First-principles data

PBEsol+SOC gives dhcp gold a superconducting temperature at other mu star (0.10) of 0.00 K and a superconducting temperature at other mu star (0.16) of 0.00 K.
DFT (r2SCAN) predicts that orthorhombic CuSrBaGeSi₂ [Fmmm, no. 69] has a superconducting temperature at other mu star (0.10) of 0.00 K and a superconducting temperature at other mu star (0.16) of 0.00 K.
DFT (r2SCAN) predicts that YNiAl3 [Pnma] has a superconducting temperature at other mu star (0.10) of 0.00 K and a superconducting temperature at other mu star (0.16) of 0.00 K.
DFT (r2SCAN) predicts that tetragonal Rh₂CaP₂ [I4/mmm, no. 139] has a superconducting temperature at other mu star (0.10) of 4.9 K and a superconducting temperature at other mu star (0.16) of 1.9 K.
PBEsol+SOC predicts that tetragonal SnNb₂Ta [P4₂/mmc, no. 131] has a superconducting temperature at other mu star (0.10) of 16 K and a superconducting temperature at other mu star (0.16) of 12 K.
DFT (r2SCAN) predicts that L12 hafnium trialuminide has a superconducting temperature at other mu star (0.10) of 0.69 K and a superconducting temperature at other mu star (0.16) of 0.00 K.
DFT (r2SCAN) predicts that L12 Ag₃Mg has a superconducting temperature at other mu star (0.10) of 0.00 K and a superconducting temperature at other mu star (0.16) of 0.00 K.
DFT (r2SCAN) predicts that cubic Ru₇Sc₄Ge₆ [Im-3m, no. 229] has a superconducting temperature at other mu star (0.10) of 0.47 K and a superconducting temperature at other mu star (0.16) of 0.00 K.
DFT (r2SCAN) predicts that Hf3Rh2In3 [P-62m] has a superconducting temperature at other mu star (0.10) of 0.10 K and a superconducting temperature at other mu star (0.16) of 0.00 K.
PBEsol+SOC gives rhombohedral BiIn₂Te [R-3m, no. 166] a superconducting temperature at other mu star (0.10) of 3.5 K and a superconducting temperature at other mu star (0.16) of 2.0 K.
PBEsol+SOC gives orthorhombic Bi₃Ba₂ [Immm, no. 71] a superconducting temperature at other mu star (0.10) of 1.9 K and a superconducting temperature at other mu star (0.16) of 0.90 K.
DFT (r2SCAN) gives orthorhombic ordered TiGe₀.₅Si₁.₅ [Pmmn, no. 59] a superconducting temperature at other mu star (0.10) of 0.00 K and a superconducting temperature at other mu star (0.16) of 0.00 K.
DFT (r2SCAN) predicts that hexagonal PtBa [P6₃/mmc, no. 194] has a superconducting temperature at other mu star (0.10) of 0.00 K and a superconducting temperature at other mu star (0.16) of 0.00 K.
DFT (r2SCAN) predicts that tetragonal ZnPd₅S [P4/mmm, no. 123] has a superconducting temperature at other mu star (0.10) of 0.00 K and a superconducting temperature at other mu star (0.16) of 0.00 K.
DFT (r2SCAN) predicts that rhombohedral B₁₃C₂ [R-3m, no. 166] has a superconducting temperature at other mu star (0.10) of 35 K and a superconducting temperature at other mu star (0.16) of 20 K.
DFT (r2SCAN) gives 1T-rhodium ditelluride a superconducting temperature at other mu star (0.10) of 5.0 K and a superconducting temperature at other mu star (0.16) of 3.0 K.